Compound & Symmetry & Case & Method & Result & observed \\
\hline
tetragonal indium gallium phosphide In₄GaP₅ & #82 & -3% uniaxial strain along [100] & GGA-PBEsol & computed smallest valence-to-conduction band gap at the same k-point 0.674 eV & unstrained Ga0.2In0.8P (alloy, F-43m): band gap = 1.54 eV (single crystal, 300 K, direct, absorption) \\
trigonal calcium lanthanum palladium arsenide CaLaPd₂As₂ & #164 & - & PET-OMat-S (machine-learned potential) & compression modulus 75 GPa & - \\